First-principles data

BaZrTe3 (space group Pnma), temperature: 300 / Boltzmann equation in r2SCAN+rVV10 / direction-averaged lattice contribution to the thermal conductivity at 300 K from Boltzmann transport theory at the r2SCAN level 1.21 W m-1 K-1 / κ_lat along the lowest-conductivity axis (T = 300 K, BTE, r²SCAN) 0.97 W m-1 K-1 / r2SCAN Boltzmann-transport lattice thermal conductivity anisotropy (highest/lowest direction) at 300 K 1.43 / ⟨Γ/ω⟩ (phonon BTE, r2SCAN, 300 K) 3.64 % / coherence fraction κC/(κP + κC) at 300 K from r2SCAN BTE calculations 24.46 %
BaPd5 (space group P6/mmm) / r²SCAN / ρ_calc 9.58 g/cm3 / energy above the lowest-energy combination of other phases -15 meV/atom / cohesive energy of the solid 4.12 eV atom⁻¹ / DOS at EF 0.91 per eV per atom [observed: density 9.66 g/cm³ (CaCu5 type, X-ray density, X-ray powder diffraction)]
Ta5VRe4 (space group P4/mmm) / PBEsol / shear modulus G 136 GPa / Young's modulus (Y) 352 GPa
MnFeRh2 (space group P4/mmm) / r²SCAN / ΔEf -0.36 eV atom⁻¹